First-principles data

Pt<sub>5</sub>CrP (space group P4/mmm, #123) / AM05 / DOS within ~0.4 eV of E<sub>F</sub> 0.760 states/eV per atom / spin polarization near the Fermi level 69.02 % / maximum local spin moment 3.056 μ_B
Mg2Ga (space group P31c) / HSE06 hybrid DFT / DOS within ~0.4 eV of E<sub>F</sub> 0.274 states/eV per atom
YMnNi₄ (space group F-43m), Zr on the Y site, 1 in 4 / r2SCAN meta-GGA / DOS within ~0.4 eV of E<sub>F</sub> 0.719 states/eV per atom / spin polarization near the Fermi level -46.09 % / total spin moment m<sub>s</sub> of the cell 21.66 μ_B / maximum local spin moment 4.090 μ_B
Cu<sub>3</sub>CaS<sub>3</sub> (space group R-3, #148), Ba-on-Ca substitution (Ba<sub>Ca</sub>), substitution level 1/8 / r2SCAN meta-GGA / DOS within ~0.4 eV of E<sub>F</sub> 0.631 states/eV per atom